Calculated properties

Formula; Symmetry; System; Method; Remark; Result
BaTi5O11; P21/c; interstitial O; DD-RSH-CAM; further charges may be stable; "(4+/3+) transition level above the valence band 1.72 eV; (4+/3+) transition level below the conduction band 3.80 eV; (3+/+) transition level above the valence band 2.03 eV; (3+/+) transition level below the conduction band 3.50 eV; (+/0) donor level above the valence band 2.39 eV; (+/0) donor level below the conduction band 3.14 eV"
stannite CZSiS; I-42m; substitutional lithium on the zinc site (Li(Zn)); HSE06 hybrid DFT; -; "(0/−) acceptor level above the valence band 0.15 eV; (0/−) acceptor level below the conduction band 2.39 eV"
tetragonal InPS4; I-4; hydrogen interstitial defect (H(i)); r2SCAN with HSE06 band edges; -; "(+/−) transition level above the valence band 2.06 eV; (+/−) transition level below the conduction band 1.44 eV"
β-gallium sesquioxide; C2/m; carbon–sulfur defect pair (C(O)–S(O)); HSE06 hybrid DFT; "C_O–S_O(+4) may not be converged; the host may rearrange around C_O–S_O(+4)"; "(4+/2+) transition level above the valence band 1.67 eV; (4+/2+) transition level below the conduction band 2.52 eV"